Formula; Space group; Method; Remark; CBM effective mass [m₀]
Ag2GaBS4; C2, #5; HSE; -; 0.22
K4NaAt5; R-3m; HSEsol; -; 0.26
silver tricyanomethanide; Ima2, #46; HLE16; doubtful; 5.80
silver copper aluminum telluride (AgCuAl2Te4); I-42m, #121; GGA-PBEsol; -; 0.09